DFT results

potassium cadmium fluoride KCd₂F₅ (space group Immm) by GGA-PBEsol → computed minimum direct band gap 3.506 eV